Simulation summary

At the HSE06 level, Cr on Al's site in α-Al2O3 (R-3c) (charge +1, spin 1, about C1 symmetry, nucleus: Cr with 6 O at 1.84 to 1.96 Å, part of the defect and with the most spin) (remark: transition-metal guests' couplings missed their lab check; the orbital term is left out, and may be large) shows an isotropic ⁵³Cr hyperfine coupling a of 28.4 MHz and an axial ⁵³Cr hyperfine coupling b (A∥ = a + 2b) of 10.1 MHz.